Re(0001)/MoC(101̄0) (tungsten carbide structure) by r2SCAN+rVV10 -> work of separation 5.63 J/m², work of adhesion (at most twice the metal's surface energy) 5.63 J/m², contact angle 40.9 degrees, spacing 1.55 Å
Ca₂Nb₂O₇(110) [Fd3̄m]/CdSe(110) [F4̄3m] stack by r2SCAN+rVV10 -> work of separation 0.365 J/m², shortest distance across 2.27 Å, interface dipole -0.366 eV
MoSi₂(110) [I4/mmm]/RhTe(101̄0) [P6₃/mmc] stack by r2SCAN+rVV10 -> work of separation 2.20 J/m², shortest distance across 2.26 Å, contact potential -0.604 eV
Ta₂C(0001) [P3̄m1]/FePd(100) [P4/mmm] stack, lattice match 3 by r2SCAN+rVV10 -> work of separation 4.47 J/m², shortest distance across 2.54 Å, contact potential 1.12 eV